Ge2IrO6 (P-421m)
functional: DFT-r2SCAN
formation energy: -1.52 eV per atom

Au2CrV4Nb (P-4m2), (102) surface
functional: DFT-r2SCAN
surface energy: 2.18 J/m²

MoFe2O6 (P63/mmc)
functional: r²SCAN+U
net magnetic moment: 0.00 μB per atom

MnFe5B3 (I4/mcm)
functional: DFT-r2SCAN
volume: 9.5 Å³ per atom